Simulation summary

## Ni5Pt3(10-1) (P2/m)
DFT (r2SCAN) results
E_surf: 1.86 J/m²

## Ta3W(114) (Immm)
DFT (r2SCAN) results
E_surf: 3.14 J/m²

## Ti8Si16O47Se(1-10) (P1)
DFT (r2SCAN) results
E_surf: 0.68 J/m²

## Ir6BeZnGa4(106) (P4mm)
DFT-PBEsol results
E_surf: 1.96 J/m²

## Ta3Ir12Ge2(001) (Cm)
DFT (r2SCAN) results
E_surf: 0.62 J/m²

## CuCrO4(100) (P-1)
r2SCAN+U+rVV10 results
E_surf: 0.26 J/m²

## NaLiO(10-11) (P63/mmc)
DFT (r2SCAN) results
E_surf: 0.68 J/m²

## MgW2CN2(0001) (P63/mmc)
DFT (r2SCAN) results
E_surf: 2.77 J/m²

## Ga2S3 (I-42d), (105) surface
DFT (r2SCAN) results
E_surf: 0.48 J/m²

## LaNi2Ir3(10-11) (P6/mmm), ISPIN = 1
DFT (r2SCAN) results
E_surf: 2.23 J/m²

## BaLaAg10 (Pmmm), (120) surface
DFT (r2SCAN) results
E_surf: 0.80 J/m²

## Ni2CuZn2Ga(102) (P4/mmm), ISPIN = 1
DFT (r2SCAN) results
E_surf: 1.57 J/m²

## Ti9O2N8 (C2/m), (71-1) surface
DFT (r2SCAN) results
E_surf: 1.36 J/m²

## Ta3AlSi5(001) (C2)
DFT-PBEsol results
E_surf: 2.51 J/m²

## Ba3Ca2Ge3(021) (Cmcm)
DFT (r2SCAN) results
E_surf: 0.53 J/m²

## CuSbAs2(111) (I-42d)
r2SCAN+rVV10 results
E_surf: 0.64 J/m²